First-principles data

compound & symmetry & case & theory & result \\
\hline
Al$_6$N$_2$P$_3$As & Cm, no. 8 & substitutional gallium impurity at the aluminum site (GaAl) (site 6 of 6), 1 of 18 replaced & LDA & calculated largest energy gap near the Fermi level 0.541 eV; calculated energy separation between the highest filled and lowest empty states 0.541 eV \\
PtCuZn$_3$Sn$_2$ & P6$_3$/mmc, no. 194 & substitutional bismuth impurity at the tin site (BiSn), 1 of 12 replaced & HSE06 & D(E) averaged from about 0.4 eV below to about 0.4 eV above E$_F$ 0.222 states/eV per atom \\
SrPtAl$_2$ & R$\bar{3}$m, no. 166 & neutral platinum on the aluminum site (PtAl), supercell of 32 atoms & HISS & D(E) averaged from about 0.4 eV below to about 0.4 eV above E$_F$ 0.402 states/eV per atom \\
CaCu$_3$SiGe$_3$O$_{12}$ & R$\bar{3}$, no. 148 & - & r2SCAN+rVV10 & mean atomic volume 9.1 Å3/atom \\
MgCd2Zn3S6 & Cm & neutral Zn vacancy (site 1 of 3), 36-atom cell & r2SCAN & average nearest-neighbor outward relaxation at the defect site 0.065 Å; greatest distance moved by any host atom 0.186 Å \\
ordered Ta$_{0.875}$Nb$_{0.125}$C & P2/m, no. 10 & neutral vacant carbon site (VC) (site 3 of 4), supercell of 32 atoms & r2SCAN-L & D(E) averaged from about 0.4 eV below to about 0.4 eV above E$_F$ 0.335 states/eV per atom \\
CaMgLa$_2$ & P4mm, no. 99 & (110)-oriented surface, film thickness 5.2 Å & LDA & D(E) averaged from about 0.2 eV below to about 0.2 eV above E$_F$ 1.440 states/eV per atom \\
TaCrAlC & P$\bar{6}$m2, no. 187 & (11$\bar{2}$0)-oriented surface, film thickness 6.0 Å & PBEsol & magnetic moment 0.26 Bohr magnetons per atom \\
SrRh$_4$P$_3$ & P4/mmm, no. 123 & neutral vacant strontium site (VSr), supercell of 32 atoms & rVV10 & D(E) averaged from about 0.4 eV below to about 0.4 eV above E$_F$ 0.387 states/eV per atom \\
WMo2S4Te2 & Cm & sheet, 1 layer & r2SCAN+D3(BJ) & cleaving energy 0.45 J/m^2 \\
TaWS$_3$Se & - & substitutional chlorine impurity at the sulfur site (ClS) (site 1 of 3) in a sheet, 1 of 18 replaced & PBEsol & energy of substitution -0.22 eV \\
TaNb$_3$As$_2$P$_2$ & C2, no. 5 & substitutional sulfur impurity at the arsenic site (SAs) (site 2 of 2), 1 of 8 replaced & r2SCAN & lattice constant a 4.788 Å; b lattice parameter 11.58 Å; length of lattice vector c 4.788 Å; average nearest-neighbor distance at the 6-coordinate dopant site 2.568 Å; lattice volume change on a per-atom basis -0.744 % \\
Au3InSb2 & I4/mmm & (100) surface, 7.9 Å film & SOGGA & calculated E$_g$ 0.00 eV \\
Sc$_8$FeRu$_3$Pd$_4$ & I4/mmm, no. 139 & - & PBEsol & mean atomic volume 16.4 Å3/atom \\
La$_3$Rh$_2$Pt$_7$ & C2/m, no. 12 & neutral vacant platinum site (VPt) (6-fold site), supercell of 36 atoms & HSE12 & D(E) averaged from about 0.4 eV below to about 0.4 eV above E$_F$ 0.461 states/eV per atom \\
RbAlC2O6 & R-3 & Cd substituting for Al, 1 in 4 & DD-RSH-CAM & calculated largest energy gap near the Fermi level 7.633 eV; calculated energy separation between the highest filled and lowest empty states 0.000 eV; total spin moment m$_s$ of the cell 1 μB; largest local magnetic moment (spin contribution) 0.096 μB \\